Computed values

formula  system  theory  remark  nearest-neighbour Ag–Al spacing (minimum) [Å]  nearest-neighbour Ag–Ru spacing (minimum) [Å]  Q_Bader of solute Ag [e]  change in grain boundary normal expansion with respect to the clean boundary [Å]
Ag substituting for Ru at the Σ3 (112)[1-10] symmetric tilt grain boundary in CsCl-type RuAl  1.15 solutes per nm² of boundary  r²SCAN  the solute's site lies off the boundary plane  2.65  2.96  -0.98  0.03